NiCl₂_ad → NiCl_ad + Cl_ad on δ-Ni₂Si (100) (Ni-terminated, axes b < a < c)
functional: harmonic transition-state theory on optB88-vdW//rev-vdW-DF2
remark: the same calculation in rev-vdW-DF2 missed its lab check on barriers
200 °C forward rate constant, log10(k/s⁻¹): 10.2
300 °C forward rate constant, log10(k/s⁻¹): 10.7
400 °C forward rate constant, log10(k/s⁻¹): 11.0
300 °C reverse rate constant per site at unit coverages, log10(k/s⁻¹): 9.7
common logarithm of the reaction probability per molecule striking the surface from the gas at 300 °C: 0.0

reaction Ru(acac)3* → Ru(CH3C(O)CC(CH3)O)(acac)2* + H* on Al-terminated RuAl(100), acac: acetylacetonate
functional: harmonic transition-state theory on optB88-vdW//rev-vdW-DF2
remark: the same calculation in rev-vdW-DF2 missed its lab check on barriers; a much lower path may exist
200 °C forward rate constant, log10(k/s⁻¹): -8.3
300 °C forward rate constant, log10(k/s⁻¹): -4.9
400 °C forward rate constant, log10(k/s⁻¹): -2.5
common logarithm of the reaction probability per molecule striking the surface from the gas at 300 °C: 0.0

CH₃C(CH₂)CH₂(a) → CH₃C(CH)CH₂(a) + H(a) on the Al-terminated (110) face of Al₃Ta
functional: harmonic transition-state theory on rev-vdW-DF2
remark: this method missed its lab check on barriers
200 °C forward rate constant, log10(k/s⁻¹): -0.2
300 °C forward rate constant, log10(k/s⁻¹): 2.1
400 °C forward rate constant, log10(k/s⁻¹): 3.8

reaction AlCpI2* → AlCpI* + I* on Al-terminated Al3Ti(110)
functional: harmonic transition-state theory on rev-vdW-DF2
remark: this method missed its lab check on barriers; no saddle was found on the path
200 °C forward rate constant, log10(k/s⁻¹): 12.8
300 °C forward rate constant, log10(k/s⁻¹): 12.9
400 °C forward rate constant, log10(k/s⁻¹): 13.1
300 °C reverse rate constant per site at unit coverages, log10(k/s⁻¹): 13.1
common logarithm of the reaction probability per molecule striking the surface from the gas at 300 °C: 0.0

reaction Mo(N(CH3)2)4* → Mo(N(CH3)2)3* + N(CH3)2* on Mo(110) precovered with 4.6 H per nm², lateral cell area: 1.75 nm²
functional: harmonic transition-state theory on RPBE//rev-vdW-DF2
remark: may be too fast, as any rise to the separated fragments isn't counted
200 °C forward rate constant, log10(k/s⁻¹): 10.8
300 °C forward rate constant, log10(k/s⁻¹): 11.1
400 °C forward rate constant, log10(k/s⁻¹): 11.3
common logarithm of the reaction probability per surface collision from the gas phase at 300 °C, layer blocking not included: -6.5

SiCl₃CH₃(a) → SiCl₂CH₃(a) + Cl(a) on the Si-terminated (110) face of Mo₃Si
functional: harmonic transition-state theory on optB88-vdW//rev-vdW-DF2
remark: the same calculation in rev-vdW-DF2 missed its lab check on barriers
200 °C forward rate constant, log10(k/s⁻¹): 7.6
300 °C forward rate constant, log10(k/s⁻¹): 8.3
400 °C forward rate constant, log10(k/s⁻¹): 8.8
300 °C reverse rate constant per site at unit coverages, log10(k/s⁻¹): 1.4
common logarithm of the reaction probability per molecule striking the surface from the gas at 300 °C: -3.1

the reaction Al(acac)* → Al* + acac* on Al/Ir-terminated IrAl(110), acac: acetylacetonate
functional: harmonic transition-state theory on r2SCAN+rVV10//rev-vdW-DF2
remark: the same calculation in rev-vdW-DF2 missed its lab check on barriers
200 °C forward rate constant, log10(k/s⁻¹): -15.8
300 °C forward rate constant, log10(k/s⁻¹): -10.9
400 °C forward rate constant, log10(k/s⁻¹): -7.4
300 °C reverse rate constant per site at unit coverages, log10(k/s⁻¹): 3.8

the reaction Si(CH3)3(OC(CH3)(CHC(CH3)(O)))* → acac* + Si(CH3)3* on Ru(0001), acac: acetylacetonate
functional: harmonic transition-state theory on optB88-vdW//rev-vdW-DF2
remark: the same calculation in rev-vdW-DF2 missed its lab check on barriers
200 °C forward rate constant, log10(k/s⁻¹): 0.1
300 °C forward rate constant, log10(k/s⁻¹): 2.1
400 °C forward rate constant, log10(k/s⁻¹): 3.5
300 °C reverse rate constant per site at unit coverages, log10(k/s⁻¹): 3.4
common logarithm of the reaction probability per molecule striking the surface from the gas at 300 °C: 0.0

CHNH* → CNH* + H* on W(110)
functional: harmonic transition-state theory on rev-vdW-DF2
remark: this method missed its lab check on barriers
200 °C forward rate constant, log10(k/s⁻¹): 1.8
300 °C forward rate constant, log10(k/s⁻¹): 3.8
400 °C forward rate constant, log10(k/s⁻¹): 5.2
300 °C reverse rate constant per site at unit coverages, log10(k/s⁻¹): 2.8

the reaction WCl2* → WCl* + Cl* on Si-terminated tetragonal WSi2(112)
functional: harmonic transition-state theory on r2SCAN+rVV10//rev-vdW-DF2
remark: the same calculation in rev-vdW-DF2 missed its lab check on barriers
200 °C forward rate constant, log10(k/s⁻¹): 12.2
300 °C forward rate constant, log10(k/s⁻¹): 12.3
400 °C forward rate constant, log10(k/s⁻¹): 12.3
300 °C reverse rate constant per site at unit coverages, log10(k/s⁻¹): 8.5

the reaction CH3CCH* → CH2CCH* + H* on Si-terminated IrSi(011) (axes b < a < c)
functional: harmonic transition-state theory on RPBE//rev-vdW-DF2
200 °C forward rate constant, log10(k/s⁻¹): 2.2
300 °C forward rate constant, log10(k/s⁻¹): 4.0
400 °C forward rate constant, log10(k/s⁻¹): 5.3
300 °C reverse rate constant per site at unit coverages, log10(k/s⁻¹): 9.6
common logarithm of the reaction probability per molecule striking the surface from the gas at 300 °C: -3.1

bond scission in SiClCH₃* yielding SiCH₃* + Cl* on Si-terminated TiSi(210) (axes chosen so that b < c < a)
functional: harmonic transition-state theory on rev-vdW-DF2
remark: this method missed its lab check on barriers
200 °C forward rate constant, log10(k/s⁻¹): 10.2
300 °C forward rate constant, log10(k/s⁻¹): 10.7
400 °C forward rate constant, log10(k/s⁻¹): 11.0
300 °C reverse rate constant per site at unit coverages, log10(k/s⁻¹): 12.0

the reaction (CH3)3CN* → CH3C(CH2)(CH3)N* + H* on Si-terminated hexagonal MoSi2(10-11)
functional: harmonic transition-state theory on optB88-vdW//rev-vdW-DF2
remark: the same calculation in rev-vdW-DF2 missed its lab check on barriers; the surface itself rearranges
200 °C forward rate constant, log10(k/s⁻¹): -5.4
300 °C forward rate constant, log10(k/s⁻¹): -2.3
400 °C forward rate constant, log10(k/s⁻¹): -0.1
300 °C reverse rate constant per site at unit coverages, log10(k/s⁻¹): -0.4

the reaction Ta(NH)Cl5* → Ta(NH)Cl4* + Cl* on N-terminated ε-TaN(10-11)
functional: harmonic transition-state theory on rev-vdW-DF2
remark: this method missed its lab check on barriers
200 °C forward rate constant, log10(k/s⁻¹): 12.0
300 °C forward rate constant, log10(k/s⁻¹): 12.1
400 °C forward rate constant, log10(k/s⁻¹): 12.2

elementary step RhHF₅* + H* → RhF₅* + H₂* on Rh(111)
functional: harmonic transition-state theory on r2SCAN+rVV10//rev-vdW-DF2
remark: the same calculation in rev-vdW-DF2 missed its lab check on barriers; only an estimate, as no saddle converged; the slab's lower magnetic state isn't used
200 °C forward rate constant per site at unit coverages, log10(k/s⁻¹): 6.2
300 °C forward rate constant per site at unit coverages, log10(k/s⁻¹): 7.4
400 °C forward rate constant per site at unit coverages, log10(k/s⁻¹): 8.3
300 °C reverse rate constant per site at unit coverages, log10(k/s⁻¹): 4.1

Al(C₂H₅)Br* → AlBr* + C₂H₅* reaction on aluminum-terminated γ-TiAl(110)
functional: harmonic transition-state theory on RPBE//rev-vdW-DF2
200 °C forward rate constant, log10(k/s⁻¹): 7.4
300 °C forward rate constant, log10(k/s⁻¹): 8.2
400 °C forward rate constant, log10(k/s⁻¹): 8.8
300 °C reverse rate constant per site at unit coverages, log10(k/s⁻¹): 10.3